Simulation summary

crystal; case; method; shortest P–F bond length, q = -1 [angstrom]; displacement of P from the lattice site in charge state -1 [angstrom]; shortest P–F bond length, q = -2 [angstrom]; displacement of P from the lattice site in charge state -2 [angstrom]; shortest P–F bond length, q = -3 [angstrom]; displacement of P from the lattice site in charge state -3 [angstrom]
sellaite (MgF₂); phosphorus substituting for magnesium; DD-RSH-CAM; 2.07; 0.04; 1.63; 1.29; 1.74; 1.38